DFT-LDA predicts that B3Ca2LiMg2N6 (Fmmm) (remark: doubtful: it includes the strain energy of another functional's geometry) has a formation energy of -1.18 eV per atom.

LAK gives the tantalum titanium niobium oxide TaTiNb2O8 (Pmmm) (remark: doubtful: it includes the strain energy of another functional's geometry) a formation energy of -2.93 eV per atom.

PET-OMat-S (machine-learned potential) predicts that RuGeS (Pmn21) has a formation energy of -0.42 eV per atom.

r²SCAN+D4 gives the calcium nitride Ca2N (R-3m) (remark: doubtful: it includes the strain energy of another functional's geometry) a formation energy of -0.92 eV per atom.

DFT (PBEsol) predicts that Zn3GaAlN4 (Cc) has a formation energy of -0.36 eV per atom.

MACE-MPA-0 (machine-learned potential) predicts that GeHf3N8Si2 (Pm) has a formation energy of -1.08 eV per atom.

SCAN predicts that the zirconium titanium nitride Zr2TiN3 (Immm) (remark: doubtful: it includes the strain energy of another functional's geometry) has a formation energy of -1.94 eV per atom.

DFT-LDA predicts that Al4AsB4P6Sb (Imm2) (remark: doubtful: it includes the strain energy of another functional's geometry) has a formation energy of -0.11 eV per atom.